DFT results

Task: estimate the PBEsol result for Zr₂AsN (space group P4/mmm, No. 123).
Answer: volume 16 Å³ per atom

Task: estimate the HSE06 result for CsRbH₂Br₂Cl₂ (space group C2, No. 5).
Answer: bulk modulus 9 GPa

Task: estimate the HSE06 result for CrHg5O6 (space group C2/c).
Answer: computed widest gap near the Fermi level 1.917 eV and computed gap between filled and empty levels 1.917 eV

Task: estimate the PBEsol result for Cu₂SnS₂Se (space group Cmc2₁, No. 36).
Answer: formation energy -0.3 eV per atom

Q: What does r2SCAN give for a substitutional Ir impurity at the Pt site in LaPt₂PdSi₂ (space group C2/m, No. 12) (1 in 8)?
A: The density of states within about 0.4 eV of the Fermi level is 0.355 states/eV per atom.

Q: What does CAM-B3LYP give for Ga₇AlTe₄Se₄ (space group P3m1, No. 156)?
A: The computed widest gap near the Fermi level is 3.191 eV and the computed gap between filled and empty levels is 3.191 eV.

Q: What does r2SCAN give for Cl substituting for Se (3-fold site) in Sb5Se8 (space group F-43m) (1 in 32)?
A: The mean distance from the doped site to its 3 nearest neighbours is 2.953 Å.

Task: estimate the vdW-DF2 result for a substitutional Mg impurity at the In site (site 2 of 3) in In₃PAs₂ (space group P2₁, No. 4) (1 in 12) (remark: doubtful: it includes the strain energy of another functional's geometry).
Answer: substitution energy -0.7 eV

Task: estimate the HSE06 result for Cu₂Au₂In₅Sn₃ (space group Fmm2, No. 42).
Answer: volume 23 Å³ per atom

Task: estimate the r2SCAN result for Ti₃RuPd₄(110) surface (space group P4/mmm, No. 123) (6.7 Å film).
Answer: surface energy 1.9 J/m²

Task: estimate the SOGGA result for Sc₂Sb(101) surface (space group P4/nmm, No. 129) (11.0 Å film).
Answer: work function 2.7 eV

Task: estimate the PBEsol result for a neutral Te vacancy (next to 3 Zn) in a sheet of SnZnTe2 (36-atom cell, from the pure elements).
Answer: formation energy 2.4 eV